Computed values

hexagonal lanthanum oxide, defect pair of interstitial O and interstitial O, charge -1, spin 1/2, about C1 symmetry, nucleus: La with 8 O at 2.34 to 2.87 Å, 2.71 Å from the atom with the most spin / hybrid DFT (HSE06) (remark: this charge is never the stable one; the isotropic part lacks core polarization) / lanthanum-139 principal hyperfine constant closest to zero: -16.3 MHz / intermediate-magnitude principal value of the ¹³⁹La hyperfine tensor: -22.1 MHz / lanthanum-139 principal hyperfine constant A_zz (largest in magnitude): -22.6 MHz